Formula & Case & Method & Remark & Result \\
\hline
solid C9H18N3O6Sb (SMILES CN(C)C(=O)[O][Sb]([O]C(=O)N(C)C)[O]C(=O)N(C)C) & molecular solid, P21/c, 4 f.u. per primitive cell & r²SCAN-D4//rev-vdW-DF2 & the same calculation in rev-vdW-DF2 missed its lab check on differences between like compounds; melting and decomposition are ignored & log10 of the vapor pressure in Pa at 25 °C -5.1; log10 of the vapor pressure in Pa at 125 °C 0.8; log10 of the vapor pressure in Pa at 175 °C 2.8; log10 of the vapor pressure in Pa at 225 °C 4.3; subl. temp. (VP = 1 mmHg) 430 K \\
solid In(C4H10NO)(Me)2 (C4H10NO has SMILES CNCCC[O-]) & molecular crystal, space group P21, Z = 2 per primitive cell, hypothetical packing taken from the Ga analogue & r²SCAN-D4//rev-vdW-DF2 & the same calculation in rev-vdW-DF2 missed its lab check on differences between like compounds; melting and decomposition are ignored; this method overstates metal-organics' vapor pressures, on average over tenfold; the real compound may be bridged, and far less volatile & log10 of the vapor pressure in Pa at 100 °C 0.9 \\
solid Ag2(C10H19N2)2 (C10H19N2 has SMILES CC(C)(C)N=C1CCC(C)(C)[N-]1) & molecular crystal, space group P21/c, 2 formula units per primitive cell & rev-vdW-DF2 & this method missed its lab check on differences between like compounds; melting and decomposition are ignored; this method overstates metal-organics' vapor pressures, on average over tenfold; a very soft mode may overstate the entropy and pressure; this functional's sublimation energies depend on the pseudopotentials & log10 of the vapor pressure in Pa at 25 °C -9.7; log10 of the vapor pressure in Pa at 200 °C 0.4; log10 of the vapor pressure in Pa at 250 °C 2.0; log10 of the vapor pressure in Pa at 300 °C 3.4; subl. temp. (VP = 1 mmHg) 526 K \\
solid Re(C7H11)(CO)3 (C7H11 has SMILES C=C(C)[CH-]C(=C)C) & hypothetical P21/m molecular crystal with 2 formula units in the primitive cell, packing taken from the Mn analog & r²SCAN+rVV10//rev-vdW-DF2 & the same calculation in rev-vdW-DF2 missed its lab check on differences between like compounds; melting and decomposition are ignored & log10 of the vapor pressure in Pa at 25 °C -1.6; log10 of the vapor pressure in Pa at 75 °C 0.9; log10 of the vapor pressure in Pa at 125 °C 2.7; subl. temp. (VP = 1 mmHg) 381 K \\
solid CdBr2 & layered structure, space group P63mc, 2 formula units per primitive cell & r²SCAN-D4//rev-vdW-DF2 & the same calculation in rev-vdW-DF2 missed its lab check on differences between like compounds; melting and decomposition are ignored & log10 of the vapor pressure in Pa at 25 °C -15.1; log10 of the vapor pressure in Pa at 350 °C -0.2; log10 of the vapor pressure in Pa at 400 °C 0.8; log10 of the vapor pressure in Pa at 450 °C 1.7; subl. temp. (VP = 1 mmHg) 751 K \\
solid Cr(C10H12O2)(CO)3 (C10H12O2 has SMILES CC1(c2ccccc2)OCCO1) & molecular crystal, space group P-1, 2 formula units per primitive cell & r²SCAN-D4//rev-vdW-DF2 & the same calculation in rev-vdW-DF2 missed its lab check on differences between like compounds; melting and decomposition are ignored; this method overstates metal-organics' vapor pressures, on average over tenfold & log10 of the vapor pressure in Pa at 25 °C -1.9; log10 of the vapor pressure in Pa at 75 °C 0.8; log10 of the vapor pressure in Pa at 125 °C 2.9; log10 of the vapor pressure in Pa at 175 °C 4.4; subl. temp. (VP = 1 mmHg) 378 K \\
solid Cr(C2HF2N)(CO)5 (C2HF2N has SMILES [C-]#[N+]C(F)F) & molecular crystal, space group P-1, 2 formula units per primitive cell & PBE0-D4//rev-vdW-DF2 & the same calculation in rev-vdW-DF2 missed its lab check on differences between like compounds; melting and decomposition are ignored; this method overstates metal-organics' vapor pressures, on average over tenfold; a very soft mode may overstate the entropy and pressure & log10 of the vapor pressure in Pa at -75 °C -2.6; log10 of the vapor pressure in Pa at -25 °C 1.9; log10 of the vapor pressure in Pa at 25 °C 4.7; subl. temp. (VP = 1 mmHg) 252 K \\
solid C15H39N4SbSi3 (SMILES C[Si](C)(C)[N]1CCN2CC[N]([Si](C)(C)C)[Sb]1[N]([Si](C)(C)C)CC2) & molecular solid, R3̄, 2 f.u. per primitive cell & r²SCAN-D4//rev-vdW-DF2 & the same calculation in rev-vdW-DF2 missed its lab check on differences between like compounds; melting and decomposition are ignored & log10 of the vapor pressure in Pa at 25 °C -2.3; log10 of the vapor pressure in Pa at 100 °C 1.8; log10 of the vapor pressure in Pa at 150 °C 3.7; log10 of the vapor pressure in Pa at 200 °C 5.2; subl. temp. (VP = 1 mmHg) 381 K \\
solid Cu2(C9H19N2O)2 (C9H19N2O has SMILES CCOC(=NC(C)C)[N-]C(C)C) & molecular solid, P21/c, 2 f.u. per primitive cell & r²SCAN-D4//rev-vdW-DF2 & the same calculation in rev-vdW-DF2 missed its lab check on differences between like compounds; melting and decomposition are ignored; this method overstates metal-organics' vapor pressures, on average over tenfold; a very soft mode may overstate the entropy and pressure & log10 of the vapor pressure in Pa at 100 °C 1.2 \\
solid W(C5H4tBu)2Cl2 & molecular crystal, space group P21, hypothetical packing copied from the Mo analogue & r²SCAN-D4//rev-vdW-DF2 & the same calculation in rev-vdW-DF2 missed its lab check on differences between like compounds; melting and decomposition are ignored; this method overstates metal-organics' vapor pressures, on average over tenfold & log10 of the vapor pressure in Pa at 25 °C -5.5; log10 of the vapor pressure in Pa at 200 °C 2.6; log10 of the vapor pressure in Pa at 250 °C 3.9; log10 of the vapor pressure in Pa at 300 °C 4.9; subl. temp. (VP = 1 mmHg) 457 K \\
solid Cu(thd)2 & molecular solid, P21/c, 2 f.u. per primitive cell & r²SCAN+rVV10//rev-vdW-DF2 & the same calculation in rev-vdW-DF2 missed its lab check on differences between like compounds; melting and decomposition are ignored; a very soft mode may overstate the entropy and pressure & log10 of the vapor pressure in Pa at 25 °C -7.5; log10 of the vapor pressure in Pa at 125 °C -0.8; log10 of the vapor pressure in Pa at 175 °C 1.4 \\
solid Ga2(C4H7O3)2(Me)4 (C4H7O3 has SMILES COC(=O)C(C)[O-]) & crystallizing as discrete molecules in P21, with Z = 2 for the primitive cell & r²SCAN-D4//rev-vdW-DF2 & the same calculation in rev-vdW-DF2 missed its lab check on differences between like compounds; melting and decomposition are ignored; this method overstates metal-organics' vapor pressures, on average over tenfold & log10 of the vapor pressure in Pa at 25 °C -0.7; log10 of the vapor pressure in Pa at 50 °C 0.8; log10 of the vapor pressure in Pa at 100 °C 3.1; log10 of the vapor pressure in Pa at 150 °C 4.9; subl. temp. (VP = 1 mmHg) 350 K \\
solid Co(C6H12N3S2)3 (C6H12N3S2 has SMILES CN(C)C(=S)N=C([S-])N(C)C) & molecular crystal, space group Pca21, 4 formula units per primitive cell & rev-vdW-DF2 & this method missed its lab check on differences between like compounds; melting and decomposition are ignored; this method overstates metal-organics' vapor pressures, on average over tenfold; a very soft mode may overstate the entropy and pressure; this functional's sublimation energies depend on the pseudopotentials & log10 of the vapor pressure in Pa at 300 °C 0.2 \\
solid In2(C7H10F6NO2)2(Me)4 (C7H10F6NO2 has SMILES COCCNCC([O-])(C(F)(F)F)C(F)(F)F) & molecular solid, P21/c, 2 f.u. per primitive cell & rev-vdW-DF2 & this method missed its lab check on differences between like compounds; melting and decomposition are ignored; this method overstates metal-organics' vapor pressures, on average over tenfold; this functional's sublimation energies depend on the pseudopotentials & log10 of the vapor pressure in Pa at 100 °C -0.1 \\
solid MgNb2(C2H6O)2(OEt)12 (C2H6O has SMILES CCO) & molecular crystal in P1̄, 1 formula unit in the primitive cell, disorder replaced by one ordered configuration & rev-vdW-DF2 & this method missed its lab check on differences between like compounds; melting and decomposition are ignored; this method overstates metal-organics' vapor pressures, on average over tenfold; this functional's sublimation energies depend on the pseudopotentials & log10 of the vapor pressure in Pa at 25 °C -7.8; log10 of the vapor pressure in Pa at 125 °C -0.2; log10 of the vapor pressure in Pa at 175 °C 2.3; log10 of the vapor pressure in Pa at 225 °C 4.3; subl. temp. (VP = 1 mmHg) 443 K \\
solid Zn4(C5H9O)4(Et)4 (C5H9O has SMILES [O-]CC1CCC1) & molecular solid, I41/a, 2 f.u. per primitive cell & r²SCAN+rVV10//rev-vdW-DF2 & the same calculation in rev-vdW-DF2 missed its lab check on differences between like compounds; melting and decomposition are ignored & log10 of the vapor pressure in Pa at 25 °C -13.0; log10 of the vapor pressure in Pa at 175 °C -1.4; log10 of the vapor pressure in Pa at 225 °C 0.9; log10 of the vapor pressure in Pa at 275 °C 2.8; subl. temp. (VP = 1 mmHg) 530 K \\
solid Zn(hfac)2 & molecular solid, space group C2/c, 4 f.u. per primitive cell, ordered approximation to the disordered crystal & r²SCAN-D4//rev-vdW-DF2 & the same calculation in rev-vdW-DF2 missed its lab check on differences between like compounds; melting and decomposition are ignored; this method overstates metal-organics' vapor pressures, on average over tenfold & log10 of the vapor pressure in Pa at 25 °C -0.9; log10 of the vapor pressure in Pa at 75 °C 1.8 \\
solid Cd(diglyme)(hfac)2 & molecular crystal, space group P-1, 4 formula units per primitive cell & PBE0-D4//rev-vdW-DF2 & the same calculation in rev-vdW-DF2 missed its lab check on differences between like compounds; melting and decomposition are ignored; this method overstates metal-organics' vapor pressures, on average over tenfold & log10 of the vapor pressure in Pa at 25 °C 0.4; log10 of the vapor pressure in Pa at 75 °C 3.2; log10 of the vapor pressure in Pa at 125 °C 5.3; log10 of the vapor pressure in Pa at 175 °C 6.9; subl. temp. (VP = 1 mmHg) 327 K \\
solid Ag3(C5HF6N2)3 (C5HF6N2 has SMILES FC(F)(F)c1cc(C(F)(F)F)[n-]n1) & molecular solid, space group P1̄, 2 f.u. per primitive cell, ordered approximation to the disordered crystal & r²SCAN+rVV10//rev-vdW-DF2 & the same calculation in rev-vdW-DF2 missed its lab check on differences between like compounds; melting and decomposition are ignored; a very soft mode may overstate the entropy and pressure & log10 of the vapor pressure in Pa at 25 °C -15.6; log10 of the vapor pressure in Pa at 100 °C -8.1; log10 of the vapor pressure in Pa at 150 °C -4.6; log10 of the vapor pressure in Pa at 200 °C -1.8; subl. temp. (VP = 1 mmHg) 571 K \\
solid Ca(C9H10BN6)2 (C9H10BN6 has SMILES c1cnn([BH-](n2cccn2)n2cccn2)c1) & hypothetical P21/c molecular crystal with 4 formula units in the primitive cell, packing taken from the Sr analog & r²SCAN+rVV10//rev-vdW-DF2 & the same calculation in rev-vdW-DF2 missed its lab check on differences between like compounds; melting and decomposition are ignored & log10 of the vapor pressure in Pa at 25 °C -8.8; log10 of the vapor pressure in Pa at 125 °C -1.7; log10 of the vapor pressure in Pa at 175 °C 0.6; log10 of the vapor pressure in Pa at 225 °C 2.5; subl. temp. (VP = 1 mmHg) 488 K \\
solid Ag(C8H23Si3)(C11H20N2) (C8H23Si3 has SMILES CC[Si-]([Si](C)(C)C)[Si](C)(C)C, C11H20N2 has SMILES CC(C)(C)n1[c-][n+](C(C)(C)C)cc1) & molecular solid, P1̄, 2 f.u. per primitive cell & PBE0-D4//rev-vdW-DF2 & the same calculation in rev-vdW-DF2 missed its lab check on differences between like compounds; melting and decomposition are ignored; this method overstates metal-organics' vapor pressures, on average over tenfold; a very soft mode may overstate the entropy and pressure & log10 of the vapor pressure in Pa at 150 °C 3.0; log10 of the vapor pressure in Pa at 200 °C 4.7; log10 of the vapor pressure in Pa at 250 °C 6.1 \\